Calculated properties

crystal	symmetry	system	functional	result
N1 Sc1 Zr1	P3m1	P incorporated on the N sublattice (P_N), 1 of 9 replaced	GGA-PBEsol	density of states within about 0.4 eV of the Fermi level 0.756 states/eV per atom
Al2 B4 Mo3 Ni1	Cm	-	vdW-DF	density of states within about 0.4 eV of the Fermi level 0.522 states/eV per atom
Ag3 Al4 Sr2 Zn1	C222	-	r²SCAN	density of states within about 0.4 eV of the Fermi level 0.434 states/eV per atom
Fe2 O6 Sn1 Tl1	R3	Ru incorporated on the Fe sublattice (Ru_Fe) (site 2 of 2), 1 of 8 replaced	GGA-PBEsol	density of states within about 0.4 eV of the Fermi level 0.516 states/eV per atom; spin polarisation near the Fermi level -1.52 %; net spin moment of the cell 3.518 μB; largest spin moment on one atom 3.554 μB
Cu3 In4 Ni5	P3m1	Sn incorporated on the In sublattice (Sn_In) (next to 3 Cu, 3 In and 8 Ni), 1 of 12 replaced	BEEF-vdW	density of states within about 0.4 eV of the Fermi level 0.544 states/eV per atom
TaCr2	Fd-3m	Zr substituting for Cr, 1 in 16	TM	density of states within about 0.4 eV of the Fermi level 0.919 states/eV per atom
lacunar spinel Mo4AlS8	F-43m	Ti incorporated on the Mo sublattice (Ti_Mo), 1 of 8 replaced	HLE17	density of states within about 0.4 eV of the Fermi level 0.321 states/eV per atom; spin polarisation near the Fermi level 2.43 %; net spin moment of the cell 3.762 μB; largest spin moment on one atom 0.839 μB
Ga2Al4N3As3	P3m1	Si substituting for Al (next to 4 As), 1 in 12	r2SCAN+SOC	density of states within about 0.4 eV of the Fermi level 0.114 states/eV per atom